Simulation summary

- reaction Ru(chd)(CO)3* → Ru(chd)(CO)2* + CO* on Ru(0001) precovered with 5.0 O per nm², 1.59 nm² cell, chd: 1,3-cyclohexadiene: rev-vdW-DF2 (remark: this method missed its lab check on clean surfaces' barriers) reaction barrier measured from the adsorbed reactant 0.20 eV, apparent activation barrier, referenced to the gas-phase reactant -2.80 eV, change in apparent activation energy relative to the clean surface, both measured from the gas phase 0.73 eV
- HCOO(ads) → CO₂(ads) + H(ads) on the Mo(110) surface: optB88-vdW//rev-vdW-DF2 (remark: the same calculation in rev-vdW-DF2 missed its lab check) reaction barrier measured from the adsorbed reactant 0.68 eV